{"compound": "Pb3O4 (lead(II,IV) oxide)", "space_group": "Pbam", "system": "Te(Pb) (site 1 of 2), 16.7% Te-doped", "method": "PBEsol", "calculated max. energy gap near E_F [eV]": 0.446, "calculated occupied-unoccupied gap [eV]": 0.446, "measured": "Pb3O4 (P42/mbc): band gap 2.1 eV (n-type)"}
{"compound": "Ba3Nb4O12", "space_group": "Im-3m", "system": "neutral V(O), 38-atom supercell, referenced to the pure elements", "method": "HSE06", "remark": "doubtful: it includes the strain energy of another functional's geometry", "E_f [eV]": 6.6}
{"compound": "ordered ScAs0.5Sb0.5", "space_group": "R-3m", "system": "Ge(Sb), 1 out of 7", "method": "PBEsol", "electronic DOS in a window of about ±0.4 eV centered on the Fermi energy [states/eV per atom]": 0.270}
{"compound": "Li3TaO4 (lithium orthotantalate)", "space_group": "P2/c", "system": "neutral V(Li) (site 6 of 6), 48-atom supercell, referenced to the pure elements", "method": "r²SCAN", "E_f [eV]": 5.4}
{"compound": "AuAgIn", "space_group": "I4mm", "system": "(100)-oriented surface, d_slab = 10.7 Å", "method": "HISS+SOC", "electronic DOS in a window of about ±0.2 eV centered on the Fermi energy [states/eV per atom]": 0.260}
{"compound": "RbGeSbBr6", "space_group": "P312", "system": "neutral Rb(i), 27-atom host supercell", "method": "r²SCAN", "M_tot per cell [μ_B]": 1}
{"compound": "Cu3Al2", "space_group": "R-3m", "method": "AM05", "atomic volume [Å³/atom]": 13}
{"compound": "In2Au4SbBi", "space_group": "I4/mmm", "system": "neutral V(In), 32-atom host supercell", "method": "optB88-vdW", "electronic DOS in a window of about ±0.4 eV centered on the Fermi energy [states/eV per atom]": 0.419}